* OH-terminated amorphous HfO2 (6.7 OH nm⁻²), reaction O-H* + ZrCl4 → O-ZrCl3* + HCl at a full inhibitor layer of (dimethylamino)trimethylsilane (bound by SiMe3(NMe2) + H* → SiC3H9* + C2H7N; 2.5 per nm²), less one molecule per cell,, A = 1.19 nm² per cell: r2SCAN+rVV10 (remark: not checked against measurements; one patch of a glass that a learned potential made) TS energy relative to separated reactants -1.36 eV, activation barrier from the adsorbed state 0.88 eV, shift of the transition-state energy by the inhibitor, inhibited less uninhibited surface, each at its best site 0.31 eV, ΔE_r for forming the adsorbed products from the non-interacting reactants -1.67 eV, overall energy change of reaction from isolated reactants to isolated products -1.36 eV
* hydroxylated (0001) surface of hexagonal La2O3 with 10.0 OH groups per nm², reaction O-H* + Ru(EtCp)2 → O-Ru(EtCp)* + EtCpH (Ru(EtCp)2 = bis(ethylcyclopentadienyl)ruthenium) at a full inhibitor layer of aniline (bound by aniline + OH* → C6H6N* + H2O; 3.3 per nm²), less one molecule per cell,, A = 1.20 nm² per cell: r2SCAN+rVV10 (remark: not checked against measurements; other bonds change too; the slab has a lower form; the surface has many forms, and lower ones may exist) ΔE_r for forming the adsorbed products from the non-interacting reactants 1.46 eV, overall energy change of reaction from isolated reactants to isolated products 1.86 eV